solid Ti(C14H18)(Me)2 (C14H18 has SMILES CC1=C(C)C2=C(C)C(C)=C(C)C2=C1C), P21/c phase, molecular solid, 4 formula units in each primitive cell; rev-vdW-DF2; mean Ti–C bond distance: 2.283 angstrom; shortest intermolecular C···H distance: 2.61 angstrom; minimum intermolecular H–H distance: 2.28 angstrom; minimum intermolecular C–C distance: 3.55 angstrom